DFT results

- Pb2ZrSnO6 (P4/mmm): r²SCAN+rVV10 theoretical minimum direct band gap 2.884 eV
- ordered Sn₀.₈₇₅Si₀.₁₂₅ (P3m1, no. 156): PBE theoretical density 5.172 g/cm3, average nearest-neighbor distance 2.778 Å, unit-cell parameter a 4.596 Å, unit-cell parameter c 15.08 Å, ⟨d⟩ from the Sn site to its 4 NNs 2.834 Å